First-principles data

At the HSE06 level, Ir on Ba's site in tetragonal BaTiO3 (P4mm) (remark: the perfect host is probably unstable at 0 K) shows a nearest-neighbour Ir–O distance, charge state +2 of 1.91 Å, an off-centre displacement of the Ir atom at charge +2 of 1.03 Å, a nearest-neighbour Ir–O distance, charge state +1 of 1.92 Å, an off-centre displacement of the Ir atom at charge +1 of 1.04 Å, a nearest-neighbour Ir–O distance, charge state 0 of 1.96 Å and an off-centre displacement of the Ir atom at charge 0 of 1.56 Å.